Computed values

r2SCAN on r2SCAN+rVV10 geometries predicts that a surface Mo atom (bonded to 10 Mo, and to Cl and W of the adsorbate; 0.1 Å above the adsorbate-free surface's top heavy atom) beside the adsorbed product of the step WCl5 → WCl4* + Cl* on clean (110) surface of molybdenum (adsorbed at a surface density of 0.89 × 10¹⁴ per cm²) (remark: the product may have lower forms) has a Bader charge of Mo (ground state) of 0.23 e and a Bader charge of Mo (with the core hole, counting its charge) of -0.22 e.